When SrY2F8 (space group C2/m) is calculated with r2SCAN meta-GGA, the elastic tensor component C11 is 193 GPa, the elastic tensor component C12 is 46.2 GPa, the elastic tensor component C13 is 42.7 GPa, the elastic tensor component C22 is 191 GPa, the elastic tensor component C23 is 55.4 GPa and the elastic tensor component C33 is 153 GPa.